Simulation summary

r²SCAN+rVV10 predicts that a C atom (in CH3; bonded to 3 H, and to In of the surface) of the adsorbed product of the step AlMe3 → AlMe2* + Me* on bare InP(110) surface (adsorbed at an areal density of 0.68/nm²) (remark: the product may have lower forms) has a C–H bond length of 1.09 angstrom, a C–In bond length to the surface of 2.17 angstrom and a height above the topmost non-hydrogen atom of the adsorbate-free surface of 1.8 angstrom.
r²SCAN+rVV10 gives a C atom (in C4H10AlO; bonded to 3 H and Al) of reacted AlMe2(OiPr) (split into C4H10AlClO (with Cl from the slab, with no bond to the surface) and CH3 (on Si)) on Si(111), with one Cl on each top Si atom (coverage 0.87 per nm²) (remark: other products may be lower) a C–H bond length of 1.09 angstrom, a C–Al bond length of 1.93 angstrom and a height above the topmost non-hydrogen atom of the adsorbate-free surface of 3.1 angstrom.
r²SCAN+rVV10 gives a C atom (bonded to 3 H and C; C-C 1.52 Å) of intact adsorbed ZnEt2 on bare β-Si3N4(10-10) (coverage 0.76 per nm²) (remark: at best metastable, as a reacted form is lower) a C–H bond length of 1.09 angstrom and a height above the topmost non-hydrogen atom of the adsorbate-free surface of 3.0 angstrom.
r²SCAN+rVV10 predicts that a C atom (in a molecule with no bond to the surface; bonded to 2 H, C and Al; one of 3 alike) of intact adsorbed AlEt3 on Ru(0001), with a full layer of H in fcc hollows (coverage 0.99 per nm²) has a C–H bond length of 1.10 angstrom, a bond length d(C-C) of 1.53 angstrom, a C–Al bond length of 1.97 angstrom and a height above the topmost non-hydrogen atom of the adsorbate-free surface of 3.8 angstrom.
r²SCAN+rVV10 gives a C atom (bonded to H and 2 N; C-N 1.33 to 1.34 Å) of intact adsorbed 1,2,4-triazole on hydroxylated monoclinic ZrO2(-111), with 4.5 bridging OH per nm² (coverage 0.75 per nm²) a C–H bond length of 1.08 angstrom and a height above the topmost non-hydrogen atom of the adsorbate-free surface of 2.7 angstrom.
r²SCAN+rVV10 predicts that a C atom (bonded to 2 H, N and C) of intact adsorbed HNEtMe on (2×2)-O_fcc/Ir(111) at θ_O = 0.25 (adsorbed at an areal density of 0.98/nm²) has a C–H bond length of 1.09 angstrom, a C–N bond length of 1.50 angstrom, a bond length d(C-C) of 1.52 angstrom and a height above the topmost non-hydrogen atom of the adsorbate-free surface of 1.8 angstrom.
r²SCAN+rVV10 gives a C atom (bonded to 2 H, C and S) of intact adsorbed EtSH on clean α-Al2O3(1-102) surface (adsorbed at an areal density of 0.82/nm²) (remark: at best metastable, as a reacted form is lower) a C–H bond length of 1.09 angstrom, a bond length d(C-C) of 1.52 angstrom, a C–S bond length of 1.83 angstrom and a height above the topmost non-hydrogen atom of the adsorbate-free surface of 2.9 angstrom.
r²SCAN+rVV10 predicts that a C atom (bonded to 3 H and Al; one of 2 alike) of intact adsorbed AlMe2Cl on TiN(111), with a full layer of NH in the places of the next N (coverage 1.08 per nm²) (remark: an idealized termination; a bond of the surface opens) has a C–H bond length of 1.10 angstrom, a C–Al bond length of 1.99 angstrom and a height above the topmost non-hydrogen atom of the adsorbate-free surface of 2.8 angstrom.